Calculated properties

| Compound | Symmetry | System | Theory | Remark | Result |
|---|---|---|---|---|---|
| surface reaction cyclo[CH$_2$CH$_2$CH$_2$CHCH]* -> cyclo[CH$_2$CH$_2$CHCHCH]* + H* on mixed Ni–Si-terminated NiSi(010) (cell setting with b < a < c) | - | - | rev-vdW-DF2 | the saddle has no imaginary mode on a rigid slab; the barrier may be too low, as DFT didn't follow the whole path | TS C···H distance (bond cleavage) 2.45 Å; total net Bader charge of the adsorbed species in the TS geometry -1.73 e; zero-point energy contribution to the forward activation barrier -0.15 eV |
| RhF$_6$ + 3/2 Al(CH$_3$)$_3$ → Rh + 3/4 Al(CH$_3$)$_2$F + 3/4 AlF$_3$ + 3 CH$_3$F (Rh solid, all other species in the gas phase) | - | - | ωB97M-V with measured sublimation enthalpies | this method missed its lab check | ΔH$_r$ at 298 K -12.83 eV |
| Rh(CH$_2$CHCH$_2$)(CO)* → Rh(CH$_2$CHCH$_2$)* + CO* step on MnP-type RhSi(011) (setting b < a < c) with Si termination and 15.2 Si atoms nm⁻² of precoverage | - | lateral cell area: 1.58 nm² | optB88-vdW//rev-vdW-DF2 | this method puts whole depositions too far uphill; the surface itself rearranges | reaction energy for separately adsorbed reactants and products -0.20 eV |
| dissociation step *Hf(NH$_2$)Br$_2$ → *HfBr$_2$ + *NH$_2$ on the (100) facet of HfN terminated by both Hf and N | - | - | RPBE//rev-vdW-DF2 | - | activation barrier relative to the adsorbed reactant 0.98 eV |
| CuAu-I ordered In$_{0.5}$Ga$_{0.5}$As | P-4m2 | Cr-on-Ga substitution, total magnetic moment 3 μB for q = 0 and 4 μB for q = -1 | DD-r2SCAN | such values missed their lab check | FWHM at 0 K of the luminescence from hole capture by a centre of charge -1 0.10 eV |
| thermal Ir ALD (CpIr(COD) + H$_2$) on Ir(100) | - | doses: 10 Pa for 2 s then 100 Pa for 10 s, with 5 s purges, cod: 1,5-cyclooctadiene | a mean-field microkinetic model on r2SCAN+rVV10//rev-vdW-DF2 (worse than guessing on published processes) | this model missed its lab check; the model has no sink for the precursor's carbon, so any that stays limits growth; self-limited growth | net GPC (Ir, 300 °C) 0.55 atoms/nm²; net GPC (Ir, 400 °C) 0.93 atoms/nm² |
| rearranged bare monoclinic ZrO$_2$(001) after replacement of 5.6 O/nm² with 2 Br each | - | removal of one surface atom as ZrBr4(g), A = 1.07 nm² per surface cell | HSE06//r2SCAN+rVV10 | not checked against measurements; a rebuilt layer, which a real surface needn't reach; an upper bound | energy cost of removal at the easiest site found, with any ligands abstracted from the surface 1.02 eV |
| rock salt AlN with Mg on 25% of the cation sites and Ge on 25% of the cation sites | - | stress-free, one quasi-random Al24Mg12Ge12N48 cell | DFT-PBEsol | not checked against measurements | unit-cell dimension a 4.143 Å |